DFT results

When the first transition state in the aqueous cleavage of the Ge-Ge bond of Ge(OH)F2-GeH3 (a cluster model of germanium) by water (3 further explicit waters, in pure water, associative path; at this point: Ge-O forms and H transfer) is calculated with ωB97M-V/SMD//B3LYP-D4, the Wiberg index of the scissile Ge–Ge bond to the leaving group is 0.91, the intrinsic atomic orbital (IAO) charge on the Ge center is 1.43 e, the partial charge on the leaving germanium from intrinsic atomic orbital analysis is 0.27 e and the Ge-O Wiberg bond order (forming bond) is 0.37.

We ran ωB97M-V/SMD//B3LYP-D4 on the first intermediate in the aqueous cleavage of the Ge-Ge bond of Ge(GeH3)(OH)F-GeH3 (a cluster model of germanium) by OH⁻ (3 further explicit waters, etchant at 1 mol/L, associative path; at this point: adduct) and found that its Wiberg index of the scissile Ge–Ge bond to the leaving group is 0.93, its intrinsic atomic orbital (IAO) charge on the Ge center is 0.94 e and its partial charge on the leaving germanium from intrinsic atomic orbital analysis is 0.26 e.

We ran ωB97M-V/SMD//B3LYP-D4 on the first transition state in the aqueous oxidation of the Ge-Ge bond of Ge(OGeH3)2(GeH3)-GeH3 (a cluster model of germanium under its native oxide) by peracetic acid (3 further explicit waters, etchant at 1 mol/L, multistep oxidation; at this point: Ge-O forms and 4 H transfers) and found that its Wiberg index of the scissile Ge–Ge bond to the leaving group is 0.92, its intrinsic atomic orbital (IAO) charge on the Ge center is 0.90 e, its partial charge on the leaving germanium from intrinsic atomic orbital analysis is 0.24 e and its Ge-O Wiberg bond order (forming bond) is 0.25.